At the DFT-LDA level, a neutral silver interstitial in Cu₇AgO₄ (P2/m) (24-atom supercell, referenced to the pure elements) (remark: doubtful: it includes the strain energy of another functional's geometry) shows a formation energy of 1.4 eV.
At the PET-OMat-S (machine-learned potential) level, a neutral copper interstitial in zinc-blende InAs (F4̄3m) (indium-rich, 32 atoms/cell) shows a formation energy of 1.1 eV.
At the PBEsol+D3 level, a neutral nitrogen interstitial in ordered Ga₀.₅Al₀.₅N (R3̄m) (32-atom supercell, referenced to the pure elements) (remark: doubtful: it includes the strain energy of another functional's geometry) shows a formation energy of 4.3 eV.
At the r²SCAN+SOC level, a neutral scandium vacancy in ScLu₃S₄ (Pm3̄m) (32-atom supercell, referenced to the pure elements) (remark: doubtful: it includes the strain energy of another functional's geometry) shows a formation energy of 0.2 eV.
At the DFT (PBE) level, a neutral selenium-on-sulfur antisite (site 1 of 2) in ZnCd₅S₂Se₄ (P3m1) (36-atom supercell, referenced to the pure elements) (remark: doubtful: it includes the strain energy of another functional's geometry) shows a formation energy of 0.2 eV.
According to r2SCAN meta-GGA, a neutral oxygen vacancy (site 1 of 3) in ordered Sn₀.₇₅Ge₀.₂₅O₂ (Immm) (24-atom supercell, referenced to the pure elements) (remark: doubtful: it includes the strain energy of another functional's geometry) has a formation energy of 4.3 eV.
At the DFT-LDA level, a neutral phosphorus interstitial in ordered In₀.₅Al₀.₅As₀.₅P₀.₅ (P3m1) (36-atom supercell, referenced to the pure elements) (remark: doubtful: it includes the strain energy of another functional's geometry) shows a formation energy of 2.5 eV.
According to PBE+D3, a neutral gallium interstitial in 3C-GaP (phosphorus-rich, 32 atoms/cell) (remark: doubtful: the cell isn't fully relaxed) has a formation energy of 4.9 eV.
According to PET-MAD-S 1.6 (machine-learned potential), a neutral Sb vacancy in GeBiSbTe4 (R3m) (28-atom cell, from the pure elements) (remark: doubtful: it includes the strain energy of another functional's geometry) has a formation energy of 0.8 eV.
According to r²SCAN+rVV10, a neutral sulfur vacancy (site 4 of 4) in Sn₂Pb₅S₄Se₃ (C2) (28-atom supercell, referenced to the pure elements) (remark: doubtful: it includes the strain energy of another functional's geometry) has a formation energy of 2.6 eV.
According to PET-OMat-S (machine-learned potential), a neutral Ni-on-Ge antisite in Ni6GeSi (P4/mmm) (32-atom cell, from the pure elements) has a formation energy of 1.5 eV.
At the DFT (PBE) level, a neutral oxygen interstitial in SnSi₅Ge₆ (P3m1) (36-atom supercell, referenced to the pure elements) (remark: doubtful: it includes the strain energy of another functional's geometry) shows a formation energy of -1.8 eV.